At the HSE06//r2SCAN+rVV10 level, the reaction H(surface) + 1/2 I2(g) → I(surface) + 1/2 H2(g) on Si(111), with one H on each top Si atom, after replacing 7.8 H per nm² by I (1.15 nm² cell) (remark: r2SCAN+rVV10 missed its lab check on metals) shows a cumulative average reaction energy up to this coverage, starting from zero of -0.45 eV. At the RPBE//r2SCAN+rVV10 level, the reaction I(g) → I(surface) on Al(110) slab, initially bare, with I surface coverage of 13.3 atoms per square nanometre (cell area 0.90 nm²) (remark: r2SCAN+rVV10 missed its lab check; a rebuilt layer, which a real surface needn't reach) shows a cumulative average reaction energy up to this coverage, starting from zero of -1.67 eV. According to r2SCAN+rVV10, the reaction HF(g) → HF(surface, split or whole) on fluorinated bixbyite In2O3(111) (3.4 bridging F/nm²) after adsorption of 1.1 HF/nm² (cell area 1.78 nm²) (remark: not checked against measurements; a rebuilt layer, which a real surface needn't reach) has a cumulative average reaction energy up to this coverage, starting from zero of -1.32 eV and an avg. reaction energy, initial coverage 0.6 nm⁻², final coverage as stated of -1.29 eV. At the HSE06//r2SCAN+rVV10 level, the reaction 1/2 H2(g) → H(surface) on otherwise clean (10-10) surface of wurtzite ZnO at an adsorbed hydrogen coverage of 11.9 atoms nm⁻² (cell area 1.34 nm²) (remark: not checked against measurements) shows a cumulative average reaction energy up to this coverage, starting from zero of -0.28 eV and an avg. reaction energy, initial coverage 8.9 nm⁻², final coverage as stated of -0.17 eV. At the HSE06//r2SCAN+rVV10 level, the reaction N(surface) + 3 HF(g) → 3 F(surface) + NH3(g) on originally adsorbate-free β-Si3N4(10-10) with 1.5 × 10¹⁴ N atoms/cm² each replaced by 3 F (cell area 1.32 nm²) (remark: not checked against measurements; a rebuilt layer, which a real surface needn't reach) shows a cumulative average reaction energy up to this coverage, starting from zero of -7.54 eV and an avg. reaction energy, initial coverage 0.8 nm⁻², final coverage as stated of -6.34 eV. According to r2SCAN+rVV10, the reaction F(g) → F(surface) on bare AlN(10-10) following fluorine adsorption, 8.6 × 10¹⁴ cm⁻² F added (cell area 0.93 nm²) (remark: not checked against measurements; a rebuilt layer, which a real surface needn't reach) has a cumulative average reaction energy up to this coverage, starting from zero of -5.20 eV. According to r2SCAN+rVV10, the reaction OH(surface) + HF(g) → F(surface) + H2O(g) on α-cristobalite SiO2(101) with a single-silanol density of 4.9 nm⁻², after 2.5 nm⁻² of OH were swapped for F (cell area 1.63 nm²) (remark: not checked against measurements) has a cumulative average reaction energy up to this coverage, starting from zero of -0.35 eV and an avg. reaction energy, initial coverage 1.2 nm⁻², final coverage as stated of -0.35 eV. At the rev-vdW-DF2//r2SCAN+rVV10 level, the reaction 1/2 S2(g) → S(surface) on Ni(111) slab, initially bare, with S surface coverage of 14.4 atoms per square nanometre (cell area 0.62 nm²) (remark: r2SCAN+rVV10 missed its lab check; a rebuilt layer, which a real surface needn't reach; its electronic state is in doubt) shows a cumulative average reaction energy up to this coverage, starting from zero of -2.01 eV and an avg. reaction energy, initial coverage 9.6 nm⁻², final coverage as stated of -1.52 eV. At the r2SCAN+rVV10 level, the reaction 1/2 Cl2(g) → Cl(surface) on rearranged form of bare C54-TiSi2(001), after adsorbing 5.1 Cl per nm² (cell area 1.57 nm²) (remark: not checked against measurements; a rebuilt layer, which a real surface needn't reach) shows a cumulative average reaction energy up to this coverage, starting from zero of -2.79 eV and an avg. reaction energy, initial coverage 3.8 nm⁻², final coverage as stated of -2.80 eV. According to HSE06//r2SCAN+rVV10, the reaction O(g) → O(surface) on hydrogen-terminated (100) surface of Si0.5Ge0.5 in the 2×1 reconstruction, each dimer atom singly capped, following adsorption of 0.8 oxygen atoms per square nanometer (cell area 1.23 nm²) (remark: r2SCAN+rVV10 missed its lab check on metals; a rebuilt layer, which a real surface needn't reach; one random arrangement of the alloy) has a cumulative average reaction energy up to this coverage, starting from zero of -6.12 eV. At the r2SCAN+rVV10 level, the reaction O(surface) + Br2(g) → 2 Br(surface) + 1/2 O2(g) on initially clean monoclinic ZrO2(-111) with 0.8 × 10¹⁴ O atoms per cm² replaced, each by 2 Br atoms (cell area 1.33 nm²) (remark: not checked against measurements) shows a cumulative average reaction energy up to this coverage, starting from zero of -1.10 eV. According to rev-vdW-DF2//r2SCAN+rVV10, the reaction 1/2 F2(g) → F(surface) on slab of Mo(110) with preadsorbed O (0.50 ML, 2×1 pattern, threefold hollow positions) and 3.6 F atoms subsequently adsorbed per nm² (cell area 1.12 nm²) (remark: r2SCAN+rVV10 missed its lab check) has a cumulative average reaction energy up to this coverage, starting from zero of -3.79 eV. At the r2SCAN+rVV10 level, the reaction 1/2 Br2(g) → Br(surface) on initially bare Ge(100), with buckled dimers (p(2×2)), after adsorbing 9.4 Br per nm² (1.28 nm² cell) (remark: this method missed its lab check on metals; a rebuilt layer, which a real surface needn't reach) shows a cumulative average reaction energy up to this coverage, starting from zero of -1.59 eV and an avg. reaction energy, initial coverage 7.8 nm⁻², final coverage as stated of -1.07 eV. At the (RPA+rSE)@PBEsol//r2SCAN+rVV10 level, the reaction HBr(g) → HBr(surface, split or whole) on initially bare (110)-oriented InP after a surface uptake of 6.1 × 10¹⁴ HBr/cm² (cell area 1.47 nm²) (remark: r2SCAN+rVV10 missed its lab check on metals; a rebuilt layer, which a real surface needn't reach) shows a cumulative average reaction energy up to this coverage, starting from zero of -1.47 eV. At the rev-vdW-DF2//r2SCAN+rVV10 level, the reaction O(surface) + Cl2(g) → 2 Cl(surface) + 1/2 O2(g) on initially bare amorphous HfO2, after replacing 5.0 O per nm² by 2 Cl each (1.20 nm² cell) (remark: not checked against measurements; a rebuilt layer, which a real surface needn't reach; one patch of a glass that a learned potential made) shows a cumulative average reaction energy up to this coverage, starting from zero of -0.54 eV. According to r2SCAN+rVV10, the reaction Cl(g) → Cl(surface) on initially bare W(110), after adsorbing 4.7 Cl per nm² (0.85 nm² cell) (remark: this method missed its lab check) has a cumulative average reaction energy up to this coverage, starting from zero of -4.38 eV. At the rev-vdW-DF2//r2SCAN+rVV10 level, the reaction O(surface) + 2 HCl(g) → 2 Cl(surface) + H2O(g) on originally adsorbate-free bixbyite Y2O3(111) following oxygen-to-chlorine exchange (0.5 O removed per nm², 2 Cl added per O removed) (cell area 1.94 nm²) (remark: not checked against measurements) shows a cumulative average reaction energy up to this coverage, starting from zero of -3.55 eV. At the r2SCAN+rVV10 level, the reaction 1/2 I2(g) → I(surface) on bare RuAl(110) following iodine adsorption, 1.0 × 10¹⁴ cm⁻² I added (cell area 1.00 nm²) (remark: this method missed its lab check; its electronic state is in doubt; r2SCAN+rVV10's magnetism here may be an artefact) shows a cumulative average reaction energy up to this coverage, starting from zero of -2.32 eV. At the RPBE//r2SCAN+rVV10 level, the reaction H(g) → H(surface) on Ru(0001) slab, initially bare, with H surface coverage of 5.3 atoms per square nanometre (cell area 0.76 nm²) (remark: r2SCAN+rVV10 missed its lab check) shows a cumulative average reaction energy up to this coverage, starting from zero of -2.74 eV. According to r2SCAN+rVV10, the reaction O(surface) + F2(g) → 2 F(surface) + 1/2 O2(g) on fluorinated (111) face of MgO with 13.1 bridging fluorine atoms per square nanometer, after exchange of 2.2 oxygen atoms per square nanometer for 2 F each (cell area 0.92 nm²) (remark: not checked against measurements; a rebuilt layer, which a real surface needn't reach) has a cumulative average reaction energy up to this coverage, starting from zero of -3.95 eV. According to RPBE//r2SCAN+rVV10, the reaction O(surface) + 2 HF(g) → 2 F(surface) + H2O(g) on fluorine-modified amorphous InGaZnO4 (bare starting surface, 6.0 substitutions/nm², each replacing one O with 2 F) (cell area 1.16 nm²) (remark: not checked against measurements; one patch of a glass that a learned potential made) has a cumulative average reaction energy up to this coverage, starting from zero of -1.21 eV and an avg. reaction energy, initial coverage 3.4 nm⁻², final coverage as stated of -0.95 eV. According to rev-vdW-DF2//r2SCAN+rVV10, the reaction H2O(g) → O(surface) + H2(g) on O/ML-MoS2 at 0.7 O per nm² (cell area 1.40 nm²) (remark: not checked against measurements) has a cumulative average reaction energy up to this coverage, starting from zero of 1.87 eV. At the RPBE//r2SCAN+rVV10 level, the reaction 1/2 H2(g) → H(surface) on initially bare Ir(111), after adsorbing 7.9 H per nm² (0.76 nm² cell) (remark: r2SCAN+rVV10 missed its lab check) shows a cumulative average reaction energy up to this coverage, starting from zero of -0.31 eV and an avg. reaction energy, initial coverage 5.2 nm⁻², final coverage as stated of -0.23 eV. At the RPBE//r2SCAN+rVV10 level, the reaction S(g) → S(surface) on Cu(111) slab, initially bare, with S surface coverage of 9.1 atoms per square nanometre (cell area 0.66 nm²) (remark: r2SCAN+rVV10 missed its lab check; a rebuilt layer, which a real surface needn't reach) shows a cumulative average reaction energy up to this coverage, starting from zero of -3.52 eV. At the rev-vdW-DF2//r2SCAN+rVV10 level, the reaction H(g) → H(surface) on Rh(111) slab, initially bare, with H surface coverage of 12.1 atoms per square nanometre (cell area 0.75 nm²) (remark: r2SCAN+rVV10 missed its lab check; its electronic state is in doubt; r2SCAN+rVV10's magnetism here may be an artefact) shows a cumulative average reaction energy up to this coverage, starting from zero of -2.92 eV. At the RPBE//r2SCAN+rVV10 level, the reaction 1/2 S2(g) → S(surface) on bare NiAl(110) following sulfur adsorption, 1.1 × 10¹⁴ cm⁻² S added (cell area 0.92 nm²) (remark: r2SCAN+rVV10 missed its lab check) shows a cumulative average reaction energy up to this coverage, starting from zero of -1.99 eV. At the rev-vdW-DF2//r2SCAN+rVV10 level, the reaction OH(surface) + 1/2 Cl2(g) → Cl(surface) + 1/2 O2(g) + 1/2 H2(g) on rearranged OH-terminated amorphous Al2O3 with 1.8 OH/nm² replaced by Cl (cell area 1.11 nm²) (remark: not checked against measurements; a rebuilt layer, which a real surface needn't reach; one patch of a glass that a learned potential made) shows a cumulative average reaction energy up to this coverage, starting from zero of 1.49 eV. At the rev-vdW-DF2//r2SCAN+rVV10 level, the reaction OH(surface) + HCl(g) → Cl(surface) + H2O(g) on hydroxylated rutile SnO2(110), with 4.7 terminal OH and 4.7 bridging OH per nm², after replacing 9.3 OH per nm² by Cl (cell area 1.29 nm²) (remark: not checked against measurements; sensitive to the slab's thickness) shows a cumulative average reaction energy up to this coverage, starting from zero of 0.03 eV and an avg. reaction energy, initial coverage 7.0 nm⁻², final coverage as stated of 0.46 eV.